Calculated properties

At the PBEsol on HSE06 geometries level, O_i in beta-Si3N4 (#176) (charge state +1, total spin 1/2, approximate point group C1) shows a total net spin on nitrogen atoms of 0.76 electrons, a total net spin on oxygen atoms of 0.20 electrons and a total net spin on silicon atoms of 0.04 electrons. According to r2SCAN on HSE06 geometries, V_Si in sinoite (Si2N2O) (charge state +1, total spin 1/2, approximate point group C1) (remark: the state is in doubt) has a total net spin on nitrogen atoms of 0.26 electrons, a total net spin on oxygen atoms of 0.76 electrons and a total net spin on silicon atoms of -0.02 electrons.